| Crystal | Symmetry | Case | Functional | Result | measured |
|---|---|---|---|---|---|
| SrRh₃P₂ | C2/m | - | r2SCAN | density 7.86 g/cm³; E_compound − E_competing phases 68 meV per atom; atomisation energy per atom 5.08 eV/atom; density of states at the Fermi energy 0.39 per eV per atom | - |
| CaPdSb | Pnma | - | r2SCAN | density 6.56 g/cm³; E_compound − E_competing phases -54 meV per atom; atomisation energy per atom 3.92 eV/atom; density of states at the Fermi energy 0.46 per eV per atom | - |
| triclinic dimagnesium diborate | - | - | r2SCAN | density 2.94 g/cm³; E_compound − E_competing phases -19 meV per atom; atomisation energy per atom 6.17 eV/atom | density = 2.92 g/cm³ (triclinic) |
| Y₂Cd | P6₃/mmc | - | r2SCAN | density 5.69 g/cm³; E_compound − E_competing phases 33 meV per atom; atomisation energy per atom 3.35 eV/atom; density of states at the Fermi energy 0.37 per eV per atom | - |
| Cu₈CoGa₇O₁₆ | P1 | - | r2SCAN | density 5.81 g/cm³; E_compound − E_competing phases 169 meV per atom; atomisation energy per atom 4.45 eV/atom | - |
| Ta₂Ni₃S₈ | Pbam | - | r2SCAN | density 5.37 g/cm³; E_compound − E_competing phases -33 meV per atom; atomisation energy per atom 4.99 eV/atom | - |
| KGe₃As₃ | Pbam | - | r2SCAN | density 4.19 g/cm³; E_compound − E_competing phases -23 meV per atom; atomisation energy per atom 3.28 eV/atom | - |
| Mg₃ZnTe₄ | P-43m | - | r2SCAN | density 4.16 g/cm³; E_compound − E_competing phases 14 meV per atom; atomisation energy per atom 2.88 eV/atom | - |
| gamma-Nb₄N₃ | - | - | LDA | density 8.56 g/cm³; E_compound − E_competing phases 43 meV per atom; density of states at the Fermi energy 0.39 per eV per atom | NbN0.75 (alloy, γ, I4/mmm): density = 8.32 g/cm³ (pycnometric) |
| YPt₅As | P4/mmm | - | r2SCAN | density 15.87 g/cm³; E_compound − E_competing phases -24 meV per atom; atomisation energy per atom 5.82 eV/atom; density of states at the Fermi energy 0.26 per eV per atom | - |
| FeB₂O₄ | P-1 | - | r2SCAN+U | density 4.14 g/cm³; E_compound − E_competing phases 17 meV per atom | - |
| Mg8Zn7PbSi16As32 | I-4 | no spin | r2SCANh | density 4.23 g/cm³ | - |
| YPdGa₂ | Cmcm | - | r2SCAN | density 7.58 g/cm³; E_compound − E_competing phases -23 meV per atom; atomisation energy per atom 4.33 eV/atom; density of states at the Fermi energy 0.37 per eV per atom | - |
| Mo₃Al₂Si₄ | C2 | - | r2SCAN | density 6.04 g/cm³; E_compound − E_competing phases 1 meV per atom; atomisation energy per atom 5.18 eV/atom; density of states at the Fermi energy 0.49 per eV per atom | - |
| Y₂Sc₂Ga₂O | I4/mmm | - | r2SCAN | density 4.95 g/cm³; E_compound − E_competing phases -59 meV per atom; atomisation energy per atom 5.01 eV/atom; density of states at the Fermi energy 0.21 per eV per atom | - |
| Cu₇GaAl₄ | C2/m | - | r2SCAN | density 6.28 g/cm³; E_compound − E_competing phases 58 meV per atom; atomisation energy per atom 3.86 eV/atom; density of states at the Fermi energy 0.26 per eV per atom | - |
| Na₃OsO₄(OH)₂ | P2₁/m | - | r2SCAN | density 4.32 g/cm³; E_compound − E_competing phases -33 meV per atom; atomisation energy per atom 4.22 eV/atom | - |
| CaLa2SnN | P4/mmm | - | r2SCAN+rVV10 | density 5.90 g/cm³; E_compound − E_competing phases 11 meV per atom; atomisation energy per atom 4.97 eV/atom; density of states at the Fermi energy 0.44 per eV per atom | - |
| Ba₃SrTi₄O₁₂ | I4mm | - | r2SCAN+rVV10 | density 5.84 g/cm³; E_compound − E_competing phases 5 meV per atom; atomisation energy per atom 6.62 eV/atom | - |
| Rh₅Ir₃ | P4/mmm | - | r2SCAN | density 16.29 g/cm³; E_compound − E_competing phases 10 meV per atom; atomisation energy per atom 6.09 eV/atom; density of states at the Fermi energy 1.10 per eV per atom | - |
| epsilon-Fe2N-type tungsten hemicarbide | - | - | r2SCAN | density 16.85 g/cm³; E_compound − E_competing phases 127 meV per atom; atomisation energy per atom 7.84 eV/atom; density of states at the Fermi energy 0.54 per eV per atom | W2C (hexagonal): density = 17.2 g/cm³ (theoretical density), cohesive energy = 8.44 eV per atom (atomization energy from thermochemical data at 298 K) |
| Hf₃NiGe₃ | C2/m | - | r2SCAN | density 11.45 g/cm³; E_compound − E_competing phases 19 meV per atom; atomisation energy per atom 5.81 eV/atom; density of states at the Fermi energy 0.43 per eV per atom | - |
| H-neodymium borate | - | - | r2SCAN | density 5.47 g/cm³; E_compound − E_competing phases 6 meV per atom | - |
| NaSi2N3 | Cmc21 | - | r2SCAN | density 3.18 g/cm³; E_compound − E_competing phases -132 meV per atom; atomisation energy per atom 5.35 eV/atom | - |